First-principles data

underdense amorphous InGaZnO4 of density 5.53 g/cm³, O atom (bonded to 2 In and 1 Ga at 1.85 to 2.06 Å), non-defective cell, melt-quench realization 5 / r²SCAN with semicore states (remark: such values missed their lab check; a learned potential made the glass) / ¹⁷O QCC (C_Q) 4.19 MHz